Relaxed structures from a DFT study of interstitial H near the interface of Al2O3 on cation-terminated In0.5Ga0.5As(001)

They can include metastable forms and reference structures, such as a clean host or a free molecule. Learned potentials proposed many of the starting structures, and made any amorphous part.

A periodic cell (Al116As96Ga56H5In56O196, charge +1), relaxed in HSE06:
525
Lattice="11.849 11.7451 0 -11.849 11.7451 0 0.4268 0.5867 31.418" pbc="T T T"
In -5.339 17.42 0.035
Ga -2.747 3.147 0.118
O -3.959 10.599 0.111
O 7.893 10.592 0.141
In 0.512 11.846 0.12
In -11.356 11.859 0.055
Ga -2.778 14.88 0.072
Ga 2.661 3.341 0.239
Ga 2.69 15.046 0.244
In -0.405 6.61 0.275
In -0.449 18.354 0.273
In -5.717 11.774 0.436
In 6.155 11.796 0.475
Ga -8.927 9.13 0.773
Ga 2.938 9.169 0.89
Ga -2.888 9.271 0.857
Ga 8.983 9.273 0.862
As 4.397 4.762 1.524
As 4.403 16.474 1.528
As -4.214 13.538 1.636
As -1.577 4.727 1.667
As -4.331 7.444 1.723
As 7.665 13.547 1.672
As -1.595 16.448 1.654
As 1.556 7.469 1.846
As -10.154 13.415 1.813
As 1.711 13.419 1.846
As -4.301 19.212 1.773
As 1.554 19.204 1.796
As -1.3 10.769 1.89
As 10.575 10.772 1.883
As -7.424 10.586 1.965
As 4.453 10.634 2.037
In 0.064 3.215 3.118
In -5.914 15.012 3.065
In 0.053 14.967 3.115
In 5.949 15.005 3.09
Ga -2.958 6.079 3.246
Ga 3.119 6.085 3.211
Ga -2.831 12.109 3.224
Ga 9.047 12.101 3.238
Ga 3.111 17.831 3.191
In -5.845 8.95 3.269
In 6.022 8.963 3.306
In 0.091 9.115 3.324
Ga -2.944 17.813 3.263
In 0.108 20.853 3.307
Ga -8.829 12.076 3.373
Ga 3.028 12.094 3.424
As 1.7 4.626 4.637
As -4.213 10.527 4.618
As 7.658 10.536 4.641
As 1.698 16.375 4.629
As -1.516 1.842 4.718
As -4.311 4.627 4.698
As -7.499 7.593 4.731
As -1.544 7.578 4.679
As 4.355 7.598 4.746
As -7.374 13.536 4.699
As -1.53 13.586 4.707
As 4.483 13.554 4.733
As -4.318 16.361 4.693
As -1.523 19.321 4.678
As -10.145 10.538 4.787
As 1.695 10.542 4.802
In 0.108 6.124 6.112
Ga -2.883 9.076 6.144
Ga 8.984 9.072 6.15
In -5.803 11.99 6.122
In 6.057 11.993 6.138
In 0.116 17.87 6.118
In 0.063 0.308 6.156
Ga -2.905 3.228 6.199
Ga 3.054 3.208 6.163
In -5.858 6.136 6.167
In 5.996 6.13 6.17
Ga -8.803 9.08 6.239
Ga 3.043 9.082 6.248
In 0.049 12.06 6.157
Ga -2.912 14.969 6.196
Ga 3.052 14.97 6.173
As 1.684 1.745 7.632
As -1.503 4.694 7.623
As 4.403 4.673 7.643
As -4.258 7.622 7.621
As 1.658 7.591 7.648
As 7.598 7.619 7.62
As -7.407 10.563 7.641
As -1.527 10.555 7.613
As 4.443 10.566 7.644
As 10.334 10.554 7.618
As -4.249 13.462 7.644
As 1.678 13.498 7.629
As -1.504 16.436 7.619
As 4.403 16.429 7.649
As 1.665 19.339 7.649
As 7.607 13.469 7.652
In 0.078 3.209 9.1
Ga 3.042 6.136 9.107
Ga -2.87 6.162 9.083
In -5.843 9.08 9.117
In 0.055 9.082 9.088
In 6.01 9.078 9.114
Ga -8.797 12.022 9.1
Ga -2.875 12.004 9.112
Ga 3.049 12.029 9.095
Ga 8.98 12.005 9.114
In -5.842 14.95 9.101
In 0.075 14.957 9.102
In 6.007 14.955 9.101
Ga -2.865 17.904 9.084
Ga 3.044 17.887 9.112
In 0.062 20.825 9.093
As 1.655 10.556 10.543
As -4.235 4.697 10.553
As 1.657 4.698 10.571
As -1.51 7.603 10.58
As 4.421 7.587 10.574
As -4.239 10.535 10.582
As 7.612 10.535 10.581
As -10.189 10.551 10.55
As -7.438 13.493 10.574
As -1.502 13.474 10.579
As 4.409 13.499 10.57
As 10.349 13.475 10.582
As -4.231 16.437 10.552
As 1.658 16.445 10.57
As -1.507 19.347 10.582
As 4.422 19.332 10.58
Ga -2.863 3.237 12.017
Ga 3.029 3.232 12.009
Ga -2.89 9.046 12.045
Ga 8.96 9.047 12.045
Ga 3.004 9.056 11.977
In -5.803 12.051 12.028
In 6.043 12.054 12.022
Ga -2.859 14.98 12.02
Ga 3.03 14.981 12.009
Ga 3.006 20.795 11.985
In -5.804 6.15 12.072
In 0.088 6.156 12.081
In 6.049 6.151 12.065
In 0.089 12.008 12.068
In 11.937 12.003 12.069
In 0.091 17.901 12.083
As -7.449 10.517 13.371
As 4.394 10.527 13.367
As 1.652 1.813 13.492
As -1.491 4.658 13.546
As 4.421 4.668 13.484
As -1.532 10.504 13.502
As 10.316 10.502 13.505
As -4.222 13.555 13.495
As 1.654 13.564 13.492
As 7.621 13.559 13.492
As -1.485 16.403 13.547
As 4.417 16.414 13.494
As -4.203 7.587 13.586
As 1.662 7.653 13.552
As -4.202 19.331 13.584
As 1.664 19.393 13.56
Ga -8.776 12.019 14.773
Ga 3.072 12.028 14.778
Ga 3.058 6.13 14.934
In -5.861 9.146 14.899
In 5.982 9.148 14.886
Ga -2.858 12.045 14.908
Ga 8.984 12.048 14.902
In -5.873 14.953 14.995
In 5.976 14.956 15.003
Ga 3.057 17.875 14.951
In 0.078 3.226 15.087
Ga -2.834 6.071 15.076
In -0.037 9.015 15.055
In 0.087 14.977 15.092
Ga -2.826 17.818 15.076
In -0.04 20.754 15.059
As -10.252 10.709 16.231
As 1.59 10.721 16.234
As -4.397 10.769 16.323
As 7.443 10.773 16.311
As -7.327 13.233 16.334
As 4.495 7.582 16.38
As 4.514 13.246 16.351
As 4.501 19.324 16.393
As 1.766 4.705 16.477
As -1.471 13.359 16.495
As 10.366 13.357 16.496
As -4.21 16.295 16.529
As 7.634 16.299 16.542
As 1.767 16.452 16.503
As -1.461 7.457 16.673
As -1.455 19.199 16.683
Ga 2.888 9.063 17.42
Ga 2.896 20.806 17.431
Ga -3.093 9.114 17.513
Ga 8.756 9.121 17.495
Ga -8.77 14.662 17.631
Ga 3.084 14.673 17.666
In -5.445 6.453 17.818
In 6.413 6.46 17.785
In 0.416 0.513 18.013
In 0.423 12.278 18.029
Ga -2.974 14.584 18.007
Ga 8.861 14.578 18.012
O 1.52 8.008 18.169
O 1.545 19.738 18.183
In 0.482 6.198 18.261
In 6.082 12.148 18.282
In -5.753 12.156 18.285
In 0.494 17.941 18.305
O -4.47 8.164 18.407
O 7.376 8.173 18.387
O 1.631 2.132 18.588
O 1.646 13.883 18.631
O -3.981 13.244 18.929
O 7.829 13.258 18.943
O -7.5 15.09 18.945
H -2.228 3.715 19.045
O 4.333 15.108 19.005
H -2.204 15.472 19.028
O -9.015 10.014 19.111
O 2.824 10.023 19.101
O -3.082 10.153 19.145
O 8.764 10.165 19.123
O 3.417 6.044 19.505
Al 1.358 8.989 19.602
O -7.488 12.459 19.601
O 4.352 12.465 19.626
O 3.403 17.815 19.626
Al 1.381 20.711 19.62
O 0.762 4.647 19.736
Al 7.232 9.309 19.75
O -6.106 10.267 19.687
O 5.742 10.271 19.675
Al 4.61 4.849 19.782
Al -4.622 9.309 19.762
O 0.772 16.396 19.787
O -5.748 17.584 19.78
O 6.073 17.6 19.822
O -0.335 9.35 19.873
O -0.171 11.769 19.946
O 11.651 11.788 19.935
Al 4.586 16.609 19.85
O -0.311 21.105 19.855
Al 1.182 2.978 20.066
Al -1.639 10.648 20.143
Al 10.21 10.647 20.124
Al 4.054 10.8 20.146
Al 1.196 14.731 20.109
Al -7.791 10.804 20.151
O -0.054 6.976 20.484
O -0.004 18.736 20.484
Al -7.441 14.009 20.569
Al 4.383 14.007 20.61
Al -3.789 13.228 20.748
O -0.357 2.525 20.814
Al 8.033 13.229 20.754
O -0.339 14.251 20.838
O -5.532 13.959 20.891
O 6.289 13.969 20.935
Al 3.146 6.834 20.984
O 2.287 8.325 20.954
O 2.306 20.096 21
O 2.633 2.958 21.084
O -2.234 12.237 21.118
O 9.587 12.248 21.111
O 2.638 14.732 21.143
Al 3.165 18.609 21.111
Al 0.521 5.534 21.215
O -4.632 8.227 21.207
O 7.227 8.223 21.188
Al 6.241 6.722 21.344
Al 0.524 17.295 21.261
Al -0.81 20.106 21.342
Al -5.622 6.731 21.386
Al -0.829 8.348 21.355
O -7.049 15.782 21.367
O -2.227 21.296 21.412
O -2.238 9.561 21.454
O -3.228 14.849 21.493
O 8.594 14.847 21.519
O 4.791 15.808 21.451
Al -0.383 12.586 21.62
Al 11.448 12.608 21.606
O 3.213 10.628 21.801
O -8.638 10.662 21.806
Al -1.517 3.304 21.938
O -4.458 11.942 21.924
O 7.367 11.959 21.941
Al -5.094 15.448 21.884
Al 6.757 15.432 21.914
O 2.174 5.68 21.977
O 4.598 6.952 21.976
Al -1.503 15.04 21.95
O 2.164 17.447 22.067
O 4.621 18.735 22.109
O -0.817 4.921 22.204
O -7.503 12.972 22.169
O 4.326 12.958 22.197
O -0.828 16.665 22.226
O -4.862 17.194 22.334
O 7.038 17.179 22.312
Al 3.115 4.099 22.428
O -10.58 12.709 22.369
O 1.282 12.691 22.396
O -1.975 7.385 22.492
Al -3.357 8.566 22.505
O 0.359 9.028 22.546
Al 2.179 9.253 22.468
Al 3.135 15.895 22.488
O -1.92 19.142 22.466
Al -3.322 20.306 22.485
O 0.347 20.829 22.535
Al 2.159 21.056 22.488
Al -5.819 12.864 22.591
Al 6.005 12.856 22.627
Al -2.83 11.469 22.803
Al 8.999 11.512 22.803
Al 2.896 12.104 22.827
Al -8.952 12.157 22.805
O -0.942 11.435 23.019
O 10.873 11.485 23.021
O -0.812 2.356 23.258
O -0.787 14.108 23.283
O -5.265 14.466 23.333
O 6.527 14.483 23.405
Al -1.447 6.034 23.457
Al -1.519 17.775 23.472
O 1.64 3.773 23.597
O 2.92 8.111 23.624
O 4.197 4.779 23.683
O -3.326 9.936 23.691
O 8.575 9.971 23.657
O 1.706 15.508 23.675
O 2.843 19.934 23.694
Al 1.063 2.089 23.777
Al 3.843 6.577 23.77
O -4.363 7.653 23.833
Al -0.01 10.22 23.819
Al 1.08 13.826 23.801
O 4.239 16.637 23.785
O -4.209 19.429 23.825
Al -0.054 22.005 23.806
Al -4.291 5.908 23.937
O -2.936 12.894 23.944
O 8.861 12.929 23.959
Al -4.486 17.718 24.014
Al 3.777 18.422 23.991
O 1.764 22.185 24.043
O 1.817 10.327 24.061
O -2.733 5.107 24.209
O -2.837 16.91 24.231
O -9.017 13.091 24.34
O -0.028 6.391 24.434
H -6.025 7.693 24.424
O -5.61 12.245 24.359
O 6.194 12.217 24.387
O 2.826 12.992 24.38
O -0.068 18.106 24.444
Al -4.434 13.547 24.549
Al 7.361 13.52 24.621
Al 1.239 5.123 24.718
O 5.286 6.807 24.749
Al 1.221 16.881 24.763
Al 10.355 13.422 24.89
Al -1.497 13.451 24.925
O 5.092 19.107 24.979
Al -3.74 8.93 25.135
Al 8.202 8.943 25.085
Al 2.43 8.974 25.089
Al 2.378 20.899 25.114
O 0.279 1.452 25.221
O 2.675 5.956 25.244
O -0.805 9.559 25.239
Al 5.177 16.157 25.183
O -5.006 16.571 25.246
O 6.875 16.622 25.167
O -0.819 21.322 25.231
O 0.282 13.221 25.251
Al -6.78 16.512 25.25
O 2.632 17.767 25.316
O 6.381 9.541 25.371
O -2.397 7.542 25.506
O -5.494 9.621 25.512
O -2.349 19.316 25.554
Al -3.212 4.128 25.723
Al -0.42 7.788 25.694
Al -3.273 15.907 25.731
Al -0.439 19.523 25.682
O -1.559 3.34 25.8
O -1.563 15.128 25.826
Al 5.413 8.168 25.885
Al 6.117 11.214 25.854
Al -5.713 11.329 25.857
Al 3.725 13.112 25.899
Al -8.132 13.312 25.863
O 4.744 14.619 25.938
O -3.956 14.275 26.018
O -7.215 14.876 25.98
O 7.854 14.302 26.07
O 1.268 8.335 26.21
O 3.749 8.759 26.214
O 1.238 20.081 26.17
O 1.06 4.341 26.3
O -8.26 9.183 26.346
O -2.066 12.265 26.301
O 9.781 12.251 26.267
O 1.096 16.081 26.343
Al -6.55 8.538 26.516
O -7.194 11.966 26.541
O 4.601 11.725 26.557
O -3.198 9.685 26.692
O 8.606 9.715 26.68
Al -1.533 10.521 26.692
Al 10.305 10.514 26.697
Al 0.774 1.061 26.832
Al 0.776 12.799 26.848
O 4.652 16.992 26.771
O 4.544 5.441 26.929
Al 2.641 5.151 27.008
O -0.705 6.619 27.046
Al -2.475 6.68 27.044
O -5.068 7.419 27.036
Al 2.697 16.89 27.032
Al -0.376 3.672 27.096
O 6.565 7.53 27.108
O 0.275 11.183 27.066
O 2.436 13.218 27.138
O -9.429 13.287 27.106
Al -0.366 15.422 27.114
O -0.671 18.333 27.056
Al -2.437 18.416 27.064
O 0.274 22.936 27.068
O -3.067 5.045 27.248
O 6.98 12.07 27.184
O -4.849 12.084 27.251
O -3.119 16.825 27.263
Al 8.501 13.01 27.36
Al -3.351 13.083 27.388
Al 2.521 19.93 27.521
Al 2.626 8.123 27.602
Al 4.919 15.332 27.701
Al -6.991 15.496 27.746
O -0.249 2.083 27.871
O -0.256 13.819 27.89
Al 5.773 17.964 27.938
O 1.936 6.488 27.972
Al -4.136 8.796 28
Al 7.637 8.869 28.025
O 1.98 18.253 28.013
O 4.312 19.313 27.989
O 3.104 3.864 28.202
Al 5.595 6.403 28.161
O -5.862 9.49 28.181
O -1.023 9.494 28.233
O 3.192 15.569 28.18
O -1.026 21.229 28.218
Al -6.417 12.251 28.33
Al 0.276 6.239 28.435
O 4.175 7.619 28.444
O 6.054 9.794 28.439
Al 5.449 12.03 28.372
O 6.363 16.269 28.376
O -2.922 7.455 28.505
O 4.942 13.783 28.463
O -6.919 13.942 28.519
O 8.912 14.4 28.514
O -3.197 14.463 28.532
O -5.601 16.448 28.507
Al 0.303 17.97 28.452
O -2.973 19.237 28.456
Al 0.4 10.41 28.613
Al 0.35 22.201 28.639
O -0.078 4.525 28.678
O 1.983 9.534 28.699
Al -8.762 13.765 28.745
Al 8.095 15.932 28.711
Al -3.871 16.032 28.734
O -0.045 16.257 28.7
O 1.931 21.285 28.693
O 9.257 12.053 28.818
Al 3.125 13.678 28.773
O -2.558 12.123 28.868
O -8.107 11.942 29.094
O 3.733 11.884 29.166
Al 10.555 13.207 29.213
Al -6.687 8.431 29.321
Al -1.152 13.096 29.274
Al 5.215 8.628 29.441
Al -1.826 8.491 29.472
O -3.459 9.523 29.481
O 8.433 9.516 29.512
Al -1.854 20.235 29.455
O -5.782 6.962 29.671
O -0.359 7.226 29.681
Al -8.793 10.503 29.687
O -0.011 11.747 29.746
O 11.752 11.811 29.73
O -0.395 18.945 29.675
O 6.209 7.19 29.765
Al 3.031 10.473 29.795
Al -3.737 11.196 29.773
Al 8.104 11.174 29.803
O -5.356 11.94 29.805
O 6.555 12.046 29.848
O 1.736 2.165 29.912
O 1.75 13.882 29.913
Al 0.645 3.562 30.023
Al 0.666 15.283 30.037
O -3.528 4.725 30.427
O -7.687 9.298 30.438
O -3.538 16.541 30.451
O -0.955 2.715 30.563
O 4.203 9.405 30.614
O -0.941 14.424 30.555
H -7.715 15.044 30.68
H 4.155 14.977 30.688
O 1.485 4.673 31.077
O 1.524 16.387 31.077
O -1.415 8.803 31.187
O -9.648 10.804 31.189
O -1.406 20.548 31.178
O 2.158 10.77 31.284
In -4.937 6.184 31.408
